[DFT-r2SCAN] monoclinic YAg4SnSb2Te8 (space group C2/m): volume = 29 Å^3/atom
[DFT-r2SCAN] tetragonal MgCrZr2N4 (space group I-4m2): volume = 11 Å^3/atom
[DFT-r2SCAN] NaLi4Mg4Zn6Al5Te20 (space group I-4): volume = 31 Å^3/atom
[HSEsol] Sr3LuGaO6 (space group R-3c): volume = 14 Å^3/atom
[r2SCAN+rVV10] InAlAs2 (space group R3m): volume = 25 Å^3/atom
[DFT-r2SCAN] Gd3BiO6 (space group R-3m): volume = 15 Å^3/atom
[DFT-r2SCAN] Na6LiAl3Ge2O12 (space group P2/m): volume = 10 Å^3/atom
[r2SCAN+rVV10] KHf20HTe8 (space group Pm): volume = 26 Å^3/atom
[DFT-r2SCAN] La3Si4 (space group Immm): volume = 24 Å^3/atom
[DFT-r2SCAN] Ba3Nb2O6N (space group I4/mmm): volume = 15 Å^3/atom
[DFT-r2SCAN] Li7SrCo10Al12 (space group Amm2): volume = 15 Å^3/atom
[r2SCAN+rVV10] Ca4As2O (space group I-42d): volume = 28 Å^3/atom